{"formula": "perovskite polymorph of KNbO₃", "case": "(001) film at +2% biaxial strain, space group Amm2, pseudocubic axes a ≤ b", "xc": "r2SCAN+rVV10", "remark": "not checked against measurements", "mean polar off-centring of niobium along the a axis [angstrom]": 0.164, "mean Nb polar displacement along the b axis [angstrom]": 0.164, "mean Nb polar displacement along the c axis [angstrom]": 0.000}